Computed values

| Crystal | Space group | System | Functional | Result |
|---|---|---|---|---|
| PbVO3Cl | Pnma, no. 62 | neutral Pb self-interstitial, supercell of 48 atoms | DD-RSH-CAM | calculated HOMO-LUMO energy gap ΔEHL 3.723 eV; net magnetic moment of the simulation cell (spin only) 2 μB; largest on-site spin moment 0.830 μB |
| NaAlPb2O6 | R3, no. 146 | neutral Na on the Al site, supercell of 40 atoms | DD-r²SCANH | calculated HOMO-LUMO energy gap ΔEHL 1.925 eV; net magnetic moment of the simulation cell (spin only) 2 μB; largest on-site spin moment 0.553 μB |
| InGa4Al2N7 | Cm, no. 8 | neutral N monovacancy (site 3 of 7), supercell of 42 atoms | B1WC | calculated HOMO-LUMO energy gap ΔEHL 0.000 eV |
| In2Ga3As3Sb2 | Cm | Te substituting for As (site 1 of 3), 1 in 9 | GGA-PBEsol | calculated HOMO-LUMO energy gap ΔEHL 0.000 eV |